r2SCAN predicts that an O atom (bonded to 3 Ga at 1.85 to 1.92 Å) in amorphous InGaZnO4 (cooled at 270 K/ps) (defect-free, quenched sample 2) (remark: such values missed their lab check; a learned potential made the glass) has a C_Q (e²qQ/h) of ¹⁷O of 5.74 MHz and an EFG tensor asymmetry of 0.49.